[transition-state theory on PBEsol with r²SCAN+rVV10's prefactor] single Au adatom on the Ir(111) surface (remark: the same calculation in r2SCAN+rVV10 missed its lab check on barriers): k_hop per path along the easiest direction (T = 25 °C) = 1.4e+09 s⁻¹, k_hop per path along the easiest direction (T = 100 °C) = 5.5e+09 s⁻¹, k_hop per path along the easiest direction (T = 250 °C) = 2.6e+10 s⁻¹
[DFT (r2SCAN)] amorphous In-Ga-Zn-O (In:Ga:Zn = 1:1:2), O atom (bonded to 2 In and 1 Ga; 3.49 Å from the defect) at an O vacancy (charge +2; the missing O was bonded to 1 In and 3 Zn; nearest metals In at 2.1 Å, Zn at 2.3 Å, Zn at 2.5 Å, Zn at 2.8 Å and Ga at 3.4 Å) (remark: not checked against measurements; a learned potential made the glass; without the cell's charged background, about 0.2 eV higher per unit of positive charge; with the core hole its sign may differ): initial-state oxygen 1s core-electron binding energy minus its mean value in the film without defects = -0.03 eV, initial-state oxygen 1s core-electron binding energy minus that of the same atom without the defect = 0.05 eV
[DFT (r2SCAN)] amorphous In-Zn-O with In:Zn = 1:2, In atom (neighbours O at 2.10, 2.10, 2.10 and 2.26 Å; nearest metal Zn at 2.89 Å; 1.81 Å from the defect) with the most spin in its sphere at an O vacancy (charge +1; the missing O was bonded to 1 In and 3 Zn; nearest metals Zn at 1.7 Å, In at 1.8 Å, Zn at 2.2 Å, Zn at 2.7 Å and In at 3.2 Å) (remark: a learned potential made the glass; it may ionize in a larger cell; this form is never the stable one in HSE06): s contribution to the local spin moment in the PAW sphere = 0.059 electrons, spin-up minus spin-down p occupancy of the atom's PAW sphere = 0.039 electrons, d component of the site-projected spin magnetisation (PAW sphere) = 0.010 electrons
[r²SCAN+rVV10] amorphous-phase GeO2, reaction Ge-O + HF → Ge-F + H-O of one molecule with one Ge-O bond, at one 1.76 Å bond picked as typical, with the attacked Ge bonded to O at 1.75, O at 1.76, O at 1.77 and O at 1.77 Å, and the leaving O to 2 Ge at an angle of 126° to the bond, at the transition state (remark: a learned potential made the glass; the attacked bond doesn't fully break): magnitude of the imaginary frequency with all other glass atoms fixed = 518 cm-1, Ge(attacked)–O(leaving) distance = 1.92 angstrom, internuclear distance r between the attacked germanium and the fluorine of the attacking molecule = 2.03 angstrom, distance of the transferred hydrogen atom from the molecule's fluorine atom = 1.17 angstrom, O···H distance (leaving atom to transferred atom) = 1.21 angstrom
[r²SCAN+rVV10] hydrogenated amorphous silicon carbonitride (SiCN:H) with 39% H (modelled as Si36N22C28H54), reaction Si-H + H2 → Si-H + H2 of one molecule with one Si-H bond, at one 1.49 Å bond picked as typical, with the attacked Si bonded to 1 H, 1 N and 2 C, and the leaving H to 1 Si, before the molecule comes (remark: the glass is a bond-switching model): QTAIM charge of the attacked Si center = 2.83 e, Bader effective charge of the departing H atom = -0.67 e
[rev-vdW-DF2] CH3NC(CH3)NCH2(ads) → CH3NC(CH3)NCH(ads) + H(ads) on CoAl(110) with mixed Al/Co termination: breaking C-H bond distance at the TS = 1.55 angstrom, absolute value of the transition-state imaginary frequency, frozen slab = 700 cm-1, Q_ads^TS (Bader, net) = -1.26 e, ZPE(TS) − ZPE(reactant state) = -0.14 eV
[scalar-relativistic ωB97M-V] pair of neutral Si and Ta atoms in vacuum, lowest potential curve found, separated-atom asymptote set to zero (remark: not checked against measurements; lacks spin-orbit coupling, which matters here): interatomic potential energy U(r) at r = 1.5 Å = 11.70 eV, interatomic potential energy U(r) at r = 1.6 Å = 6.440 eV, interatomic potential energy U(r) at r = 1.8 Å = 0.541 eV, interatomic potential energy U(r) at r = 2 Å = -1.914 eV, interatomic potential energy U(r) at r = 2.2 Å = -2.491 eV
[RPBE on rescaled rev-vdW-DF2 geometries] Mg substituting for one Ta atom at a depth of 4.0 Å in Al-terminated Al3Ta(110) (remark: the same calculation in rev-vdW-DF2 missed its lab check on pure metals): E_sub (Mg replacing Ta, solid Mg and Ta as references) = 1.61 eV